Computed values

[DFT (r2SCAN)] AlSi3C3N (Pmm2, no. 25), (031) slab (remark: may be polar): surface energy per unit area = 3.4 J/m^2
[r²SCAN+rVV10] CdSn2O5 (C2/c, no. 15), (310) slab: surface energy per unit area = 1.5 J/m^2
[DFT (r2SCAN)] YBiTe3 (Fddd, no. 70), (010) slab: surface energy per unit area = 0.3 J/m^2
[DFT (r2SCAN)] Sr3Mg2CdZn3Sb6 (P2/m, no. 10), (010) slab: surface energy per unit area = 0.5 J/m^2
[DFT (r2SCAN)] Mn2GaAlSi2 (P4mm), (110) surface, no spin: surface energy per unit area = 2.0 J/m^2
[r²SCAN+rVV10] Cu2MgGeTe4 (I-42m), (001) surface: surface energy per unit area = 0.5 J/m^2
[DFT (r2SCAN)] Heusler LiPd2Ga (Fm-3m, no. 225), (111) slab: surface energy per unit area = 1.2 J/m^2
[r²SCAN+rVV10] CsPbF3 (P4mm, no. 99), (100) slab: surface energy per unit area = 0.2 J/m^2
[DFT (r2SCAN)] BaSr3Sc2Ta2O12 (Pn-3, no. 201), (310) slab: surface energy per unit area = 1.5 J/m^2
[r²SCAN+rVV10] ZnPt2Te2 (R-3m), (0001) surface: surface energy per unit area = 0.4 J/m^2
[DFT (r2SCAN)] Ta2W3Si10 (C2/m, no. 12), (010) slab: surface energy per unit area = 2.4 J/m^2
[DFT (r2SCAN)] AgMgF5 (P-1, no. 2), (100) slab: surface energy per unit area = 0.3 J/m^2
[DFT (r2SCAN)] HfWRe2N6 (C2221, no. 20), (132) slab: surface energy per unit area = 2.6 J/m^2
[r²SCAN+rVV10] Ba6SrBi3F8 (P4mm, no. 99), (102) slab: surface energy per unit area = 0.6 J/m^2
[DFT (r2SCAN)] Ir3Ga3Ge4 (Im-3m, no. 229), (211) slab: surface energy per unit area = 1.3 J/m^2
[DFT (r2SCAN)] Be2GeO4 (I-4), (100) surface: surface energy per unit area = 1.4 J/m^2
[DFT (r2SCAN)] Sm5Ir3 (P4/ncc, no. 130), (110) slab: surface energy per unit area = 1.2 J/m^2
[DFT (r2SCAN)] Co2Be6B (P-62m), (11-20) surface (remark: perhaps lowered by a distortion): surface energy per unit area = 1.8 J/m^2
[r²SCAN+rVV10] Cs2NiTe2 (Pbam, no. 55), (110) slab, spin polarization neglected: surface energy per unit area = 0.4 J/m^2
[DFT (r2SCAN)] Ni8AlGe3 (Pm, no. 6), (210) slab, spin polarization neglected: surface energy per unit area = 1.7 J/m^2
[DFT (r2SCAN)] Lu5In5Te8Se2 (R3m, no. 160), (0001) slab (remark: may be polar): surface energy per unit area = 0.1 J/m^2
[r²SCAN+rVV10] TlSe-type TlS, (110) slab, alternative termination (remark: may be polar): surface energy per unit area = 0.7 J/m^2
[DFT (r2SCAN)] BaSr2PN (P63/mmc), (10-10) surface (remark: perhaps lowered by a distortion): surface energy per unit area = 1.1 J/m^2
[DFT (r2SCAN)] PrOs4B4 (P42/n, no. 86), (100) slab: surface energy per unit area = 2.5 J/m^2